When Ba on As's site in monoclinic As2Se3 (P21/c) (on the 4e site with 3 Se neighbours at a mean 2.42 Å) is calculated with r2SCAN+rVV10, the Ba–Se nearest-neighbour bond length for charge +1 is 3.20 Å, the displacement of Ba from the lattice site in charge state +1 is 1.04 Å, the Ba–Se nearest-neighbour bond length for charge -1 is 3.11 Å and the displacement of Ba from the lattice site in charge state -1 is 0.89 Å.